DFT results

| Compound | Symmetry | Case | Functional | Remark | Result |
|---|---|---|---|---|---|
| scandium indium aluminum nitride (Sc3In2Al3N8) | P3m1 | - | DFT-PBEsol | - | formation energy -1.1 eV/atom |
| lanthanum palladium germanide (La3Pd4Ge4) | C2/m | Bi_{Ge} defect (5-fold site), 1 in 12 | DFT-PBEsol | - | substitution energy 0.8 eV |
| Mo2Re2S7Se | Pm | - | rev-vdW-DF2 | - | density of states within about 0.4 eV of the Fermi level 0.420 states/eV per atom |
| Cd-Mo-Ir compound CdMo11Ir4 | Immm | close pair | HSEsol | doubtful: it includes the strain energy of another functional's geometry | interaction energy of the pair (negative for attraction) -0.198 eV |
| chalcopyrite copper indium telluride | - | Zr_{In} defect, 1 in 10 | DFT (LDA) | doubtful: the moment doesn't fit the electron count, so bands are partly filled on this k-mesh | net spin moment of the cell 0.750 μB; largest spin moment on one atom 0.600 μB |
| europium indium iridium germanide (EuIn2Ir4Ge4) | I-42m | - | hybrid DFT (HSE06) | - | largest spin moment on one atom 6.944 μB |
| B2NP | R3m | (11-20) slab, 7.3 Å film | DFT (r2SCAN) | - | surface energy 0.4 J/m2 |
| Ba3Pd2Ge4 | C2/m | (110) surface, 11.9 Å film | hybrid DFT (HSE06) | doubtful: it includes the strain energy of another functional's geometry | surface energy 0.7 J/m2 |
| Y-Cu-In compound Y4CuIn | P2_1/m | (110) slab, 8.3 Å film | DFT-PBEsol | doubtful: the cells may differ in a second way, such as a distortion that only some of them made, so their differences needn't come from the stated change | work function 3.3 eV |
| Ba4H4Se4I3Br | Cm | - | DFT-PBEsol | - | hole mass (harmonic mean over directions) 2.028 m_e; energy of mixing from BaHSeI and BaHSeBr in the P63mc structure 2.927 meV/atom |
| Sc-Pd-Au compound ScPdAu4 | - | (010) slab, about 9 Å thick (on the ordered crystal's own axes), with Cu for the outermost Au | hybrid DFT (HSE06) | - | density of states within about 0.2 eV of the Fermi level 0.405 states/eV per atom |
| Co3Pt5 | P4/mmm | Pd substituting for Pt (site 3 of 3), 20% Pd | r²SCAN+rVV10 | - | density of states within about 0.4 eV of the Fermi level 0.781 states/eV per atom; spin polarisation near the Fermi level -56.32 %; net spin moment of the cell 8.056 μB; largest spin moment on one atom 2.248 μB |